[HSE06 (partly with r2SCAN force constants) + T-matrix and Boltzmann transport] rock-salt MgO, Mn substituting for Mg (Mn_Mg), charge state +2, 3 unpaired electrons, free-carrier scattering neglected (remark: the same calculation in r2SCAN missed its lab check on dopants that give free carriers; the defect's scattering is probably a little low; leaves out scattering by the defect's spin or reorientation): threshold defect concentration (lowering the lattice thermal conductivity at 300 K by 10%) = 4.9e+19 cm⁻³, threshold defect concentration (lowering the lattice thermal conductivity at 300 K by 50%) = 9.2e+20 cm⁻³
[HSE06 (partly with r2SCAN force constants) + T-matrix and Boltzmann transport] β-Si₃N₄, P substituting for N (P_N), P_N at Wyckoff position 6h, q = 0, relaxed off-center, orientational average (remark: the same calculation in r2SCAN missed its lab check; may not be converged in the phonon mesh; this method makes the pure crystal's conductivity far too high; a defect's relative effect may be much too large): threshold defect concentration (lowering the lattice thermal conductivity at 300 K by 10%) = 6.8e+18 cm⁻³, threshold defect concentration (lowering the lattice thermal conductivity at 300 K by 50%) = 1e+20 cm⁻³
[HSE06 (partly with r2SCAN force constants) + T-matrix and Boltzmann transport] 3C-SiC in F-43m, Rh substituting for C (Rh_C), +1 charge state, excluding phonon scattering by free carriers (remark: the same calculation in r2SCAN missed its lab check on dopants that give free carriers; the defect's scattering is probably a little low; may not be converged in the phonon mesh; from a small supercell, whose images affect the defect strongly): threshold defect concentration (lowering the lattice thermal conductivity at 300 K by 10%) = 4.5e+18 cm⁻³, threshold defect concentration (lowering the lattice thermal conductivity at 300 K by 50%) = 5.7e+19 cm⁻³
[r2SCAN + T-matrix and Boltzmann transport] zinc-blende InP, Be substituting for In (Be_In), -1 charge state, excluding phonon scattering by free carriers (remark: this method missed its lab check on dopants that give free carriers; the defect's scattering is probably a little low): threshold defect concentration (lowering the lattice thermal conductivity at 300 K by 10%) = 6.2e+18 cm⁻³, threshold defect concentration (lowering the lattice thermal conductivity at 300 K by 50%) = 8.4e+19 cm⁻³
[HSE06 (partly with r2SCAN force constants) + T-matrix and Boltzmann transport] ZnInGaO4 in R3m, Sc on Zn's site, ordered model, charge +1, no free-carrier scattering, averaged over directions (remark: the same calculation in r2SCAN missed its lab check on dopants that give free carriers; the defect's scattering is probably a little low; the real, disordered material conducts heat much less well): threshold defect concentration (lowering the lattice thermal conductivity at 300 K by 10%) = 2.7e+20 cm⁻³
[HSE06 (partly with r2SCAN force constants) + T-matrix and Boltzmann transport] diamond-cubic Ge in Fd-3m, Sb substitutional (Sb_Ge), +1 charge state, excluding phonon scattering by free carriers (remark: the same calculation in r2SCAN missed its lab check on dopants that give free carriers): threshold defect concentration (lowering the lattice thermal conductivity at 300 K by 10%) = 4.4e+19 cm⁻³, threshold defect concentration (lowering the lattice thermal conductivity at 300 K by 50%) = 9.2e+20 cm⁻³
[PBEsol (partly with r2SCAN force constants) + T-matrix and Boltzmann transport] c-Si, Si vacancy, +2 charge state, excluding phonon scattering by free carriers (remark: the same calculation in r2SCAN missed its lab check on dopants that give free carriers; the change in the bonds probably reaches beyond the atoms calculated; from a small supercell, whose images affect the defect strongly; a lower structure may have been missed; this charge state may not be the stable one; rough, as an atom is too loosely held to be harmonic; sensitive to a small gap between the defect's levels): threshold defect concentration (lowering the lattice thermal conductivity at 300 K by 10%) = 9e+17 cm⁻³, threshold defect concentration (lowering the lattice thermal conductivity at 300 K by 50%) = 2.5e+19 cm⁻³
[PBEsol (partly with r2SCAN force constants) + T-matrix and Boltzmann transport] cubic BAs in F-43m, interstitial F, charge -1, no free-carrier scattering (remark: the same calculation in r2SCAN missed its lab check on dopants that give free carriers): threshold defect concentration (lowering the lattice thermal conductivity at 300 K by 10%) = 1.6e+18 cm⁻³, threshold defect concentration (lowering the lattice thermal conductivity at 300 K by 50%) = 1.8e+19 cm⁻³
[HSE06 (partly with r2SCAN force constants) + T-matrix and Boltzmann transport] C in Fd-3m, Fe interstitial (Feᵢ), -2 charge state, excluding phonon scattering by free carriers (remark: the same calculation in r2SCAN missed its lab check on dopants that give free carriers; from a small supercell, whose images affect the defect strongly): threshold defect concentration (lowering the lattice thermal conductivity at 300 K by 10%) = 7.9e+17 cm⁻³, threshold defect concentration (lowering the lattice thermal conductivity at 300 K by 50%) = 1.1e+19 cm⁻³
[HSE06 (partly with r2SCAN force constants) + T-matrix and Boltzmann transport] β-Ga2O3 in C2/m, P on Ga's site, tetrahedral Ga site, charge +2, no free-carrier scattering, averaged over directions (remark: the same calculation in r2SCAN missed its lab check on dopants that give free carriers; the defect's scattering is probably a little low): threshold defect concentration (lowering the lattice thermal conductivity at 300 K by 10%) = 5.4e+19 cm⁻³, threshold defect concentration (lowering the lattice thermal conductivity at 300 K by 50%) = 9.5e+20 cm⁻³
[HSE06 (partly with r2SCAN force constants) + T-matrix and Boltzmann transport] cubic BN, Co substituting for B (Co_B), charge state -1, 3 unpaired electrons, free-carrier scattering neglected (remark: the same calculation in r2SCAN missed its lab check on dopants that give free carriers; the defect's scattering is probably a little low; leaves out scattering by the defect's spin or reorientation): threshold defect concentration (lowering the lattice thermal conductivity at 300 K by 10%) = 3.1e+18 cm⁻³, threshold defect concentration (lowering the lattice thermal conductivity at 300 K by 50%) = 6e+19 cm⁻³
[r2SCAN + T-matrix and Boltzmann transport] monoclinic HfO₂, Zr substituting for Hf (Zr_Hf), neutral charge state, isotropic average (remark: this method missed its lab check; the host's anharmonic force constants fit less well than usual): threshold defect concentration (lowering the lattice thermal conductivity at 300 K by 10%) = 3.5e+20 cm⁻³
[PBEsol (partly with r2SCAN force constants) + T-matrix and Boltzmann transport] zinc-blende GaSb, Si substituting for Ga (Si_Ga), +1 charge state, excluding phonon scattering by free carriers (remark: the same calculation in r2SCAN missed its lab check on dopants that give free carriers; the defect's scattering is probably a little low; the host's gap nearly or wholly closes in this functional): threshold defect concentration (lowering the lattice thermal conductivity at 300 K by 10%) = 5.5e+19 cm⁻³
[HSE06 (partly with r2SCAN force constants) + T-matrix and Boltzmann transport] ZB GaAs, Pb substituting for Ga (Pb_Ga), +1 charge state, excluding phonon scattering by free carriers (remark: the same calculation in r2SCAN missed its lab check on dopants that give free carriers; the defect's scattering is probably a little low; from a small supercell, whose images affect the defect strongly): threshold defect concentration (lowering the lattice thermal conductivity at 300 K by 10%) = 5.4e+18 cm⁻³, threshold defect concentration (lowering the lattice thermal conductivity at 300 K by 50%) = 1.4e+20 cm⁻³
[HSE06 (partly with r2SCAN force constants) + T-matrix and Boltzmann transport] AlSb in F-43m, As substituting for Sb (As_Sb), uncharged (remark: the same calculation in r2SCAN missed its lab check): threshold defect concentration (lowering the lattice thermal conductivity at 300 K by 10%) = 9.3e+18 cm⁻³, threshold defect concentration (lowering the lattice thermal conductivity at 300 K by 50%) = 2e+20 cm⁻³
[r2SCAN + T-matrix and Boltzmann transport] wurtzite AlN in P6₃mc, Pd substituting for Al (Pd_Al), charge state 0, 3 unpaired spins, isotropic average (remark: this method missed its lab check; leaves out scattering by the defect's spin or reorientation): threshold defect concentration (lowering the lattice thermal conductivity at 300 K by 10%) = 2.3e+18 cm⁻³, threshold defect concentration (lowering the lattice thermal conductivity at 300 K by 50%) = 5.3e+19 cm⁻³
[HSE06 (partly with r2SCAN force constants) + T-matrix and Boltzmann transport] wurtzite GaN in P6₃mc, Cu substituting for Ga (Cu_Ga), orientation-averaged, net charge -1 e, 1 unpaired e⁻, free-carrier scattering not included (remark: the same calculation in r2SCAN missed its lab check on dopants that give free carriers; the defect's scattering is probably a little low; leaves out scattering by the defect's spin or reorientation): threshold defect concentration (lowering the lattice thermal conductivity at 300 K by 10%) = 2.2e+18 cm⁻³, threshold defect concentration (lowering the lattice thermal conductivity at 300 K by 50%) = 3.6e+19 cm⁻³
[r2SCAN + T-matrix and Boltzmann transport] ZB InAs, B substituting for In (B_In), uncharged (remark: this method missed its lab check; the host's gap nearly or wholly closes in this functional): threshold defect concentration (lowering the lattice thermal conductivity at 300 K by 10%) = 1.3e+19 cm⁻³, threshold defect concentration (lowering the lattice thermal conductivity at 300 K by 50%) = 2e+20 cm⁻³